First-principles data

According to r2SCAN+rVV10, BiClF2 (Cmcm) has an electron density of states mass of 1.1 m_e, an effective density of conduction states at 300 K of 2.8e+19 per cm³, a distance to the next conduction band of 0.13 eV, a hole mass of 1.5 m_e, a hole density of states mass of 5.5 m_e and an effective density of valence states at 300 K of 3.2e+20 per cm³. According to r2SCAN+rVV10, C18H12CoN2S2 (P21/c, No. 14) has an electron density of states mass of 14 m_e, an effective density of conduction states at 300 K of 1.4e+21 per cm³, a distance to the next conduction band of its spin of 0.00 eV, a hole mass of 2.7 m_e, a hole density of states mass of 4.8 m_e and an effective density of valence states at 300 K of 2.6e+20 per cm³. According to r2SCAN+rVV10, CsGeP (P63mc, No. 186) has an electron density of states mass of 1.9 m_e, an effective density of conduction states at 300 K of 6.6e+19 per cm³, a distance to the next conduction band of 0.00 eV, a hole mass of 0.40 m_e, a hole density of states mass of 0.90 m_e and an effective density of valence states at 300 K of 2.2e+19 per cm³. According to DFT-r2SCAN, BrH3Sr2 (P-3m1, No. 164) has an electron density of states mass of 1.2 m_e, an effective density of conduction states at 300 K of 3.4e+19 per cm³, a distance to the next conduction band of 0.55 eV, a hole mass of 0.40 m_e, a hole density of states mass of 0.60 m_e and an effective density of valence states at 300 K of 1.2e+19 per cm³.